1. intermetallic La$_3$Co$_2$Ga$_3$ (space group C2/m, No. 12), (2 0 -1) surface plane, terminated by a half layer of La over LaGa: DFT (r2SCAN) surface energy 0.95 J/m2
2. barium tungsten oxide (Ba$_3$W$_2$O$_9$) (space group R-3c, No. 167), (01-12) surface plane, terminated by O over BaO: DFT (r2SCAN) surface energy 0.45 J/m2